Crystal & Space group & Theory & Remark & Highest zone-center phonon frequency [cm⁻¹] \\
\hline
Ca₂AlTaO₆ & Fm3̄m, No. 225 & DFT-r2SCAN & without LO-TO splitting & 929 \\
KLiHgTe₂ & I4̄m2, No. 119 & DFT-PBEsol & without LO-TO splitting & 275 \\